When LaTe2Y (R3m, no. 160) is calculated with r2SCAN+rVV10, the reflectance at a wavelength of 450 nm is 17 %, the reflectance at a wavelength of 550 nm is 20 %, the reflectance at a wavelength of 633 nm is 25 % and the reflectance at a wavelength of 650 nm is 28 %.
When Fe2TiV (Fm-3m, no. 225) is calculated with DFT (r2SCAN), the Ti atomic magnetic moment μ(Ti) is -0.81 Bohr magnetons, the V atomic magnetic moment μ(V) is -1.55 Bohr magnetons and the Fe atomic magnetic moment μ(Fe) is 2.23 Bohr magnetons.
We ran r2SCAN+rVV10 on C4H17N2O12P3Zn2 (Pc) and found that its effective mass of electrons in the layer plane is 0.85 mₑ, its electron DOS effective mass is 0.95 mₑ, its conduction band effective density of states Nc at 300 K is 2.3e+19 cm^-3, its energy separation between the two lowest conduction bands is 0.34 eV, its hole eff. mass is 12 mₑ and its intralayer hole effective mass is 9.2 mₑ.
When Cr3NiB3 (Cmcm) is calculated with DFT (r2SCAN), the average volume of chromium atoms by Bader partitioning is 8.9 Å^3, the average volume of nickel atoms by Bader partitioning is 10.2 Å^3 and the average volume of boron atoms by Bader partitioning is 8.1 Å^3.